DFT results

1. Ti3W5 (Pmm2, orthorhombic): r2SCAN meta-GGA crystallographic density Dx 13.62 g/cm³, ⟨dNN⟩ 2.595 Å, a-axis lattice constant 5.040 Å, lattice parameter b 5.090 Å, length of lattice vector c 5.051 Å, mean bond length between the Ti site and its 14 nearest neighbours 2.942 Å
2. RuAl5 (P4/mmm, tetragonal): DFT-LDA density of electronic states g(E) within roughly 0.2 eV on either side of the Fermi level 0.308 states/eV per atom
3. PbO2 (I4/m): DFT-LDA (remark: doubtful: it includes the strain energy of another functional's geometry) E_form -1.11 eV per atom; vs experiment: PbO2 (plattnerite, P42/mnm): formation enthalpy -277.4 kJ/mol (298.15 K)
4. PtSn2S5Se (P3m1, trigonal): r²SCAN+D3(BJ) (remark: without LO-TO splitting) highest Γ-point phonon frequency 364 1/cm